Compound, Symmetry, Case, Functional, Remark, Result
cubic Laves phase TaCo₂, -, -, PBEsol+DMFT, -, largest lasting magnetic moment of any d shell in the paramagnetic regime 0.261 Bohr magnetons; largest unscreened (instantaneous) d-shell local moment 1.499 Bohr magnetons
tetragonal Sc₃CuAl₂, P4/mmm, -, HISS, -, electronic DOS in a window of about ±0.2 eV centered on the Fermi energy 0.446 states/eV per atom
β-MgMoO₄, C2/m, "vanadium-on-Mo substitution (site 2 of 2), site fraction 1/4", DD-RSH-CAM, -, theoretical energy separation between the highest filled and lowest empty states 4.914 eV; total magnetic moment per cell 1 Bohr magnetons; largest local spin magnetic moment μ_spin 0.636 Bohr magnetons
Ca2Cu4GeAs3, C222, "Pb substituting for As (4-fold site), 1 in 9", LDA, doubtful: it includes the strain energy of another functional's geometry, substitution energy E_sub 0.96 eV
alpha-LiIO₃, -, "(101̄0) face, film 4.7 angstroms in thickness", GGA-PBEsol, -, mean nearest-neighbor separation 1.835 angstrom; z_max − z_min of the slab's atomic positions 3.957 angstrom; minimum interatomic distance 1.801 angstrom
CuAu-ordered CuAlSe₂, P4̄m2, "Ni-on-Cu substitution (Ni_Cu), site fraction 1/8", HSE06+D3(BJ), doubtful: it includes the strain energy of another functional's geometry, substitution energy E_sub -0.17 eV
cubic Cr₄SnS₈, F4̄3m, "(001) face, film 5.0 angstroms in thickness", HSE06, doubtful: it includes the strain energy of another functional's geometry, E_surf 0.34 J/m²
CaCu2O3, Pmmn, "Mg substituting for Cu, 1 in 16", GGA-PBEsol, -, electronic DOS in a window of about ±0.4 eV centered on the Fermi energy 0.292 states/eV per atom
tetragonal Ag₂MnGeS₄, I4̄, "As-on-S substitution (As_S), site fraction 1/16", r²SCAN, -, total magnetic moment per cell 1 Bohr magnetons; largest local spin magnetic moment μ_spin 4.300 Bohr magnetons
MoRuAl, I4mm, "(110) surface, 8.3 Å film", HSE12s, doubtful: it includes the strain energy of another functional's geometry, E_surf 2.69 J/m²
InVO₄-I, -, "Te-on-In substitution (Te_In) (site 1 of 2), 12.5% Te doping", GW (G₀W₀@r2SCAN), doubtful, theoretical largest gap near EF 2.010 eV
cubic MgRhCuSn, F4̄3m, "(110) face, film 6.7 angstroms in thickness", r²SCAN, -, work function 4.34 eV
rhombohedral ZnBi₂MnO₆, R3, "Cd-on-Zn substitution (Cd_Zn), site fraction 1/4", r²SCAN, -, total magnetic moment per cell 12 Bohr magnetons; largest local spin magnetic moment μ_spin 2.622 Bohr magnetons
rhombohedral TiW₂Mo₄Al, R3̄m, "neutral Al on the Ti site (Al_Ti), vs. pure elements, 32 atoms/cell", GGA-PBEsol, -, energy of formation 0.77 eV
TiAuZn2, Fm-3m, "neutral Au-on-Zn antisite, 32-atom cell", BLYP, -, electronic DOS in a window of about ±0.4 eV centered on the Fermi energy 0.763 states/eV per atom
In3GaAl3P7, Cm, -, r²SCAN, -, a-axis length 6.923 angstrom; unit-cell parameter b 3.997 angstrom; unit-cell parameter c 23.04 angstrom
rhombohedral Pd₃In₂S₂, R3̄m, "N-on-S substitution (N_S), site fraction 1/8", r²SCAN, -, a-axis length 5.767 angstrom; unit-cell parameter c 13.55 angstrom; avg. dopant–NN distance (3 neighbors) 2.044 angstrom; lattice volume change on a per-atom basis -1.843 %
monoclinic MgGeO₃, Cm, -, GGA-PBEsol, -, average nearest-neighbor distance around Ge (CN = 4) 1.847 angstrom
orthorhombic GaAlBN₃, Cmc2₁, "neutral B self-interstitial (Bᵢ), supercell of 24 atoms", r²SCAN, -, total magnetic moment per cell 1 Bohr magnetons; largest local spin magnetic moment μ_spin 0.122 Bohr magnetons
tetragonal ordered ZnS₀.₈Se₀.₂, I4̄, -, HSE06, -, average volume per atom 20.6 Å^3/atom
lithium niobite (LiNbO₂), -, "W-on-Li substitution (W_Li), site fraction 1/8", r2SCAN+D3(BJ)-ATM, -, total magnetic moment per cell 1 Bohr magnetons; largest local spin magnetic moment μ_spin 0.760 Bohr magnetons
tetragonal CaCuPtGe₂, I4̄m2, "(100) face, film 4.2 angstroms in thickness", r2SCAN+SOC, -, electronic DOS in a window of about ±0.2 eV centered on the Fermi energy 0.408 states/eV per atom
Hf2C, Fd-3m, "(001) surface, 13.8 Å film", GGA-PBEsol, -, electronic DOS in a window of about ±0.2 eV centered on the Fermi energy 0.451 states/eV per atom
monoclinic Y₂I₂Cl, C2/m, "Zr-on-Y substitution (Zr_Y) (next to 1 Cl), site fraction 1/12", rVV10, -, total magnetic moment per cell 1 Bohr magnetons; largest local spin magnetic moment μ_spin 0.428 Bohr magnetons